| crystal | symmetry | functional | result |
|---|---|---|---|
| BeHgSe2 | I-42d, #122 | r2SCAN | effective mass of holes in the a–b plane 0.75 m_e; hole mass parallel to the c-axis 0.59 m_e |
| IrRhCoTi | Pmmm, #47 | r2SCAN | ε2^inter(0.5 eV) 57; ε2^inter(0.75 eV) 47; ε2^inter(1 eV) 48; ε2^inter(1.25 eV) 38; ε2^inter(1.5 eV) 35; ε2^inter(2 eV) 37 |
| GaFe2MnN | C2/m, #12 | r2SCAN | shortest Fe–N bond length 1.93 Å; shortest Mn–N bond length 1.94 Å; shortest Mn–Ga bond length 2.68 Å |
| Ag2ScF5 | Pnma | r2SCAN | convex hull distance ΔE_hull 0.0 meV per atom; cohesive energy 4.49 eV/atom; density ρ 5.68 g/cc |